DFT results

MgZn2O3 (space group No. 44), (001) biaxial strain, ε∥ = +3%, ε⊥ = 0 by DFT (PBE) -> ΔE vs. the undeformed cell 16.52 meV per atom, mean biaxial stress (tension positive) 6.984 GPa
Nb3AsP2 (space group No. 8), under biaxial strain of +1.5% in the (001) plane by PET-MAD-S 1.6 (machine-learned potential) -> ΔE vs. the undeformed cell 6.086 meV per atom, mean biaxial stress (tension positive) 3.950 GPa
Ta3VO10 (space group No. 6), under biaxial strain of +1.6% in the (001) plane by DFT (PBEsol) -> ΔE vs. the undeformed cell 5.424 meV per atom, mean biaxial stress (tension positive) 4.171 GPa
Rb2Ca2AsSb (space group No. 99), under biaxial strain of +1% in the (001) plane by PBEsol+D3(BJ) -> ΔE vs. the undeformed cell 0.772 meV per atom, mean biaxial stress (tension positive) 0.378 GPa
CuPt-ordered GaP0.5As0.5, under biaxial strain of +1.5% in the (11-20) plane by DFT (PBE) -> ΔE vs. the undeformed cell 4.659 meV per atom, mean biaxial stress (tension positive) 2.208 GPa
PtNi5 (space group No. 10), +2.25% strain along the [010] axis, no transverse cell relaxation by MACE-MPA-0 (machine-learned potential) -> ΔE vs. the undeformed cell 6.352 meV per atom, axial stress under uniaxial loading (tensile positive) 7.292 GPa
Cd2In3GaO8 (space group No. 166), under biaxial strain of +0.8% in the (0001) plane by DFT (PBE) -> ΔE vs. the undeformed cell 0.963 meV per atom, mean biaxial stress (tension positive) 1.913 GPa
GeSc2Se2Te2 (space group I-4m2), +2% uniaxial strain along [100] by PET-OMAD-S (machine-learned potential) -> ΔE vs. the undeformed cell 4.004 meV per atom, axial stress under uniaxial loading (tensile positive) 2.413 GPa
Ti3Nb2N5 (space group No. 166), under biaxial strain of -3.6% in the (10-10) plane by PET-MAD-S 1.6 (machine-learned potential) -> ΔE vs. the undeformed cell 33.61 meV per atom, mean biaxial stress (tension positive) -15.47 GPa
cubic STO, +1.6% strain along the [111] axis, no transverse cell relaxation by PBE+U -> ΔE vs. the undeformed cell 3.021 meV per atom, axial stress under uniaxial loading (tensile positive) 4.828 GPa
ordered Cd0.5Hg0.5Te (space group No. 156), +0.5% strain applied along the [11-20] axis by PET-OMAD-S (machine-learned potential) -> ΔE vs. the undeformed cell 0.081 meV per atom, axial stress under uniaxial loading (tensile positive) 0.160 GPa
CsPt2Se3 (space group No. 166), under biaxial strain of +1% in the (10-10) plane by PET-OMat-S (machine-learned potential) -> ΔE vs. the undeformed cell 0.981 meV per atom, mean biaxial stress (tension positive) 0.469 GPa